Compound	Symmetry	Method	Theoretical bandgap [eV]
RbLaPbF6	P3	r2SCAN+rVV10	5.69